At the PBEsol level, neutral antisite Ag on the Pt sublattice (next to 3 Ag and 9 Pt) in AgPt3 (No. 12) (Ag-rich environment, 36 atoms per supercell) (remark: doubtful: it relaxed to a cell whose proportions differ from the given one's by over 8%) shows a formation energy E_f of 0.23 eV. At the HSE06 level, the (0001) surface of Mn (P63/mmc) (4.0 Å film) (remark: doubtful: it includes the strain energy of another functional's geometry) shows a surface energy σ of 2.94 J/m2. According to PBEsol, Ag substituting for Zr in Al4Zr2C5 (R-3m) (1 in 6) has a DOS within ~0.4 eV of E_F of 0.264 states/eV per atom. According to HSE12s, a thin (0001)-oriented layer of Cu3Mg3Y (thickness ≈ 9 Å, indices referred to the ordered cell, Cd substituted for the outermost Mg) has a vacuum work function of 3.76 eV. According to WC, the (101) face of Ir2Rh (No. 139) (10.5 Å thick layer) has a calculated band gap of 0.00 eV. According to LDA, a neutral Cl vacancy defect in Br4Cl2PdRb2 (No. 139) (supercell size: 36 atoms) has a total magnetization of the cell of 0.983 Bohr magnetons and a largest atomic spin magnetic moment of 0.411 Bohr magnetons. According to GAM, the (110) surface of Rb2CdZn2O4 (C2/m) (13.1 Å film) (remark: doubtful: the cells may differ in a second way, such as a distortion that only some of them made, so their differences needn't come from the stated change) has a calculated band gap of 1.68 eV. At the r2SCAN+rVV10 level, Hf2MoTi2S5Se5 (Cm) shows an E_f of -1.36 eV per atom.